{"formula": "Mo2GaC(0001) (P6_3/mmc)/HfO2(111) (Fm-3m) Schottky contact", "xc": "r2SCAN+rVV10 with HSE06 band edges", "remark": "this method failed a lab check: a barrier's change between two metals on one substrate", "Schottky barrier to the conduction band [eV]": 2.21, "Schottky barrier to the valence band [eV]": 3.22}
{"formula": "Ta(110) (Im-3m)/Li2O(111) (Fm-3m) Schottky contact", "xc": "r2SCAN+rVV10 with HSE06 band edges", "remark": "this method failed a lab check: a barrier's change between two metals on one substrate", "Schottky barrier to the conduction band [eV]": 2.66, "Schottky barrier to the valence band [eV]": 4.01}
{"formula": "VSe2 contact to single-layer GeSe", "xc": "r2SCAN+rVV10 with HSE06 band edges", "remark": "this method failed a lab check: a barrier's change between two contacts, against spectra", "Schottky barrier to the conduction band [eV]": 1.68, "Schottky barrier to the valence band [eV]": 0.189}
{"formula": "SrMg(100) (Pm-3m)/NaScO2(10-14) (R-3m) Schottky contact", "xc": "r2SCAN+rVV10 with HSE06 band edges", "remark": "this method failed a lab check: a barrier's change between two metals on one substrate", "Schottky barrier to the conduction band [eV]": 1.26, "Schottky barrier to the valence band [eV]": 4.53}
{"formula": "Pt(111) (Fm-3m)/TeO2(101) (P4_12_12) Schottky contact", "xc": "r2SCAN+rVV10 with HSE06 band edges", "remark": "this method failed a lab check: a barrier's change between two metals on one substrate", "Schottky barrier to the conduction band [eV]": 1.99, "Schottky barrier to the valence band [eV]": 2.14}
{"formula": "Pm-3m CoGa(110) on P2/c GdTaO4(001), fit 3", "xc": "r2SCAN+rVV10 with HSE06 band edges", "remark": "this method failed a lab check: a barrier's change between two metals on one substrate; 4f levels left out", "Schottky barrier to the conduction band [eV]": 1.30, "Schottky barrier to the valence band [eV]": 4.30}
{"formula": "CuAu3(100) (Pm-3m)/TeO2(100) (P4_12_12) Schottky contact", "xc": "r2SCAN+rVV10 with HSE06 band edges", "remark": "this method failed a lab check: a barrier's change between two metals on one substrate", "Schottky barrier to the conduction band [eV]": 1.84, "Schottky barrier to the valence band [eV]": 2.28}
{"formula": "WSi2(001) (I4/mmm)/Cu2SiS3(010) (Cc) Schottky contact", "xc": "r2SCAN+rVV10 with HSE06 band edges", "remark": "this method failed a lab check: a barrier's change between two metals on one substrate", "Schottky barrier to the conduction band [eV]": 1.53, "Schottky barrier to the valence band [eV]": 0.976}
{"formula": "SrHg(111) (Pm-3m)/CaMg2As2(0001) (P-3m1) Schottky contact", "xc": "r2SCAN+rVV10 with HSE06 band edges", "remark": "this method failed a lab check: a barrier's change between two metals on one substrate", "Schottky barrier to the conduction band [eV]": 0.939, "Schottky barrier to the valence band [eV]": 0.903}
{"formula": "HoTe(100) (Fm-3m)/Sb2Se3(100) (Pnma) Schottky contact", "xc": "r2SCAN+rVV10 with HSE06 band edges", "remark": "this method failed a lab check: a barrier's change between two metals on one substrate; 4f levels left out", "Schottky barrier to the conduction band [eV]": 0.111, "Schottky barrier to the valence band [eV]": 1.23}
{"formula": "Pm-3m LuMg(100) on C2/c PaCl5(110)", "xc": "r2SCAN+rVV10 with HSE06 band edges", "remark": "this method failed a lab check: a barrier's change between two metals on one substrate", "Schottky barrier to the conduction band [eV]": 0.398, "Schottky barrier to the valence band [eV]": 3.10}
{"formula": "Hf2Ge(211) (I4/mcm)/RbDyS2(0001) (R-3m) Schottky contact", "xc": "r2SCAN+rVV10 with HSE06 band edges", "remark": "this method failed a lab check: a barrier's change between two metals on one substrate; 4f levels left out", "Schottky barrier to the conduction band [eV]": 2.86, "Schottky barrier to the valence band [eV]": 0.276}
{"formula": "TaSe3(10-1) (P2_1/m)/LaAsTe(100) (Pnma) Schottky contact", "xc": "r2SCAN+rVV10 with HSE06 band edges", "remark": "this method failed a lab check: a barrier's change between two metals on one substrate", "Schottky barrier to the conduction band [eV]": 0.448}
{"formula": "P-421c Pd4Se(001) on I41/a CaWO4(001)", "xc": "r2SCAN+rVV10 with HSE06 band edges", "remark": "this method failed a lab check: a barrier's change between two metals on one substrate", "Schottky barrier to the conduction band [eV]": 1.15, "Schottky barrier to the valence band [eV]": 4.43}
{"formula": "Ir(111) (Fm-3m)/K2SnCl6(111) (Fm-3m) Schottky contact", "xc": "r2SCAN+rVV10 with HSE06 band edges", "remark": "this method failed a lab check: a barrier's change between two metals on one substrate", "Schottky barrier to the conduction band [eV]": 0.104, "Schottky barrier to the valence band [eV]": 3.59}
{"formula": "FeCo(110) (Pm-3m)/MgO(100) (Fm-3m) Schottky contact", "xc": "r2SCAN+rVV10 with HSE06 band edges", "remark": "this method failed a lab check: a barrier's change between two metals on one substrate", "Schottky barrier to the conduction band [eV]": 3.20, "Schottky barrier to the valence band [eV]": 3.50}
{"formula": "I41/amd YSi2(001) on I-4 Cu2ZnGeTe4(001)", "xc": "r2SCAN+rVV10 with HSE06 band edges", "remark": "this method failed a lab check: a barrier's change between two metals on one substrate", "Schottky barrier to the conduction band [eV]": 0.176, "Schottky barrier to the valence band [eV]": 0.213}
{"formula": "Nb(110) (Im-3m)/BaB2Se6(001) (Cmce) Schottky contact", "xc": "r2SCAN+rVV10 with HSE06 band edges", "remark": "this method failed a lab check: a barrier's change between two metals on one substrate", "Schottky barrier to the conduction band [eV]": 0.636, "Schottky barrier to the valence band [eV]": 1.95}
{"formula": "Ta(110) (Im-3m)/Ba3TiS5(001) (I4/mcm) Schottky contact", "xc": "r2SCAN+rVV10 with HSE06 band edges", "remark": "this method failed a lab check: a barrier's change between two metals on one substrate", "Schottky barrier to the conduction band [eV]": 0.486, "Schottky barrier to the valence band [eV]": 1.72}
{"formula": "Ti3AlN(100) (Pm-3m)/BaS(100) (Fm-3m) Schottky contact", "xc": "r2SCAN+rVV10 with HSE06 band edges", "remark": "this method failed a lab check: a barrier's change between two metals on one substrate", "Schottky barrier to the conduction band [eV]": 0.0794, "Schottky barrier to the valence band [eV]": 2.99}
{"formula": "CuTe(001) (Pmmn)/GeO2(100) (P4_2/mnm) Schottky contact", "xc": "r2SCAN+rVV10 with HSE06 band edges", "remark": "this method failed a lab check: a barrier's change between two metals on one substrate", "Schottky barrier to the conduction band [eV]": 0.00478, "Schottky barrier to the valence band [eV]": 3.75}
{"formula": "NbSi2(0001) (P6_222)/WS2(0001) (P6_3/mmc) Schottky contact", "xc": "r2SCAN+rVV10 with HSE06 band edges", "remark": "this method failed a lab check: a barrier's change between two metals on one substrate", "Schottky barrier to the conduction band [eV]": 0.452, "Schottky barrier to the valence band [eV]": 1.05}
{"formula": "NbB(010) (Cmcm)/Ca2SnO4(010) (Pbam) Schottky contact, lattice match 4", "xc": "r2SCAN+rVV10 with HSE06 band edges", "remark": "this method failed a lab check: a barrier's change between two metals on one substrate", "Schottky barrier to the conduction band [eV]": 0.402, "Schottky barrier to the valence band [eV]": 4.07}
{"formula": "In2O3(0001) (corundum type)–Ru(0001) interface", "xc": "r2SCAN+rVV10 with HSE06 band edges", "Schottky barrier to the conduction band [eV]": -0.0874}